DFT results

amorphous In-Ga-Zn oxide (In:Ga:Zn = 1:3:6), O atom (neighbours Ga at 1.86 Å (which has 4 O), Ga at 1.87 Å (3 O), Zn at 2.10 Å (5 O); 3.18 Å from the defect) at an O vacancy (charge +1; the missing O was bonded to 2 Ga and 1 Zn; nearest metals Ga at 1.7 Å, Zn at 2.6 Å, Zn at 3.1 Å, Ga at 3.2 Å and Zn at 3.5 Å) by LAK on r2SCAN geometries (remark: a learned potential made the glass; this form is never the stable one in HSE06) → l = 0 component of the spin population in the atom's PAW augmentation sphere 0.008 electrons, on-site p spin magnetisation within the PAW radius 0.047 electrons